Task: estimate the RPBE result for Mo substituting for Ni at the Σ5 (310)[001] symmetric tilt grain boundary in CsCl-type NiAl (1.29 solute atoms per nm²) (remark: not checked against measurements).
Answer: E_seg at the most stable site vs. the same site type in bulk NiAl (negative if bound) -1.02 eV